Calculated properties

[r²SCAN (on a learned potential's structures, which DFT didn't relax again where its forces were small, with any size correction from that potential's own relaxations)] DyCu2Si2 (space group I4/mmm, no. 139), ion: H, by: interstitial, directions: 1: migration barrier for interstitial H along the easiest path = 0.35 eV